Simulation summary

- α-cristobalite SiO2(101) surface with 4.9 single silanol groups/nm², reaction B-O-H* + SiH3(NiPr2) → B-O-SiH3* + HNiPr2 (next cycle's ligand exchange; following O-H* + BCl3 → O-BCl2* + HCl and then O-BCl2* + H2O → O-BCl(OH)* + HCl and then O-BCl(OH)* + H2O → O-B(OH)2* + HCl; the grafted B is bonded to one O of the surface), periodic cell with a 1.63 nm² cross section: rev-vdW-DF2//r2SCAN+rVV10 (remark: r2SCAN+rVV10 missed its lab check on barriers) activation barrier (from the adsorbed state) 0.18 eV, transition-state energy (relative to the separated reactants) -0.54 eV, reverse barrier (from the adsorbed products) 0.33 eV, overall barrier (largest rise from any state to a later one, desorption included) 0.35 eV